Computed values

Ni<sub>5</sub>Pt<sub>4</sub>Mn in P4/m, no. 83
functional: PBEsol
remark: doubtful
magnetic moment: 0.0 μB per atom

Ni<sub>5</sub>Pt<sub>2</sub>Co in I4/mmm, no. 139, [001] axis strained uniaxially by -0.75%
functional: PBEsol
mean transverse strain: 0.283 %

Sn<sub>4</sub>AgAuPd<sub>2</sub> in P-3m1, no. 164, [0001] axis strained uniaxially by +1%
functional: PBEsol
density of states within about 0.2 eV of the Fermi level: 0.363 states/eV per atom
uniaxial stress, positive in tension: 0.865 GPa

Cd<sub>3</sub>MgS<sub>3</sub>Se in Fmm2, no. 42
functional: MACE-MPA-0 (machine-learned potential)
bulk modulus: 68 GPa

A15 V3Pd in Pm-3n, +1% uniaxial strain along [111]
functional: PBEsol
density of states within about 0.2 eV of the Fermi level: 1.606 states/eV per atom
energy relative to the unstrained cell: 0.725 meV/atom
uniaxial stress, positive in tension: 1.782 GPa

Cr<sub>2</sub>Mo<sub>3</sub> in P4/mmm, no. 123, [001] axis strained uniaxially by +2.4%
functional: HSE06
calculated band gap: 0.0 eV

Mg2NiS4 in Imma
functional: r²SCAN
density: 2.960 g/cm³
mean distance to the nearest neighbour: 2.347 Å
lattice constant a: 7.057 Å
lattice constant b: 7.211 Å
lattice constant c: 10.39 Å
mean distance from the S site to its 4 nearest neighbours: 2.428 Å

Pd<sub>2</sub>C in I4/mcm, no. 140, cell parameters taken from Pd<sub>2</sub>B
functional: HSE06
calculated band gap: 0.0 eV

AgMgBa in P4/nmm, no. 129
functional: LDA
density of states within about 0.2 eV of the Fermi level: 0.809 states/eV per atom

AuCo<sub>8</sub>Hf<sub>3</sub> in R3m, no. 160
functional: MACE-MPA-0 (machine-learned potential)
formation energy: -0.3 eV per atom

B<sub>7</sub>N<sub>2</sub>P<sub>3</sub>As<sub>2</sub> in R3m, no. 160
functional: PET-OMAD-S (machine-learned potential)
bulk modulus: 176 GPa

Sm<sub>2</sub>CN<sub>2</sub>O<sub>2</sub> in P-3m1, no. 164
functional: OFR2
magnetic moment: 1.4 μB per atom

SnPt<sub>6</sub>Nb in P4/mmm, no. 123
functional: HSE06
density of states within about 0.2 eV of the Fermi level: 0.454 states/eV per atom
shear modulus (Hill average): 80.29 GPa
Young's modulus (Hill average): 216.7 GPa
elastic constant C11: 349.3 GPa
elastic constant C12: 191.4 GPa
elastic constant C13: 187.8 GPa

Ni<sub>3</sub>PdS<sub>4</sub> in P-43m, no. 215
functional: PBEsol
volume: 16 Å³ per atom

Zn<sub>3</sub>Hg<sub>2</sub>MgTe<sub>6</sub> in Cm, no. 8
functional: LDA
hole mass (harmonic mean over directions): 0.102 m_e

InRh<sub>6</sub>Ir in P4/mmm, no. 123, [001] axis strained uniaxially by +3%
functional: PBEsol
remark: doubtful: two programs disagree under PBEsol
extinction coefficient at 589 nm: 5.476